rhombohedral Bi₂O₆PdSr [R3] by DFT-PBEsol -> atomic volume 15 Å^3/atom
RbAlSe2O8 [P-3m1], at 8 GPa by DFT-r2SCAN -> atomic volume 13 Å^3/atom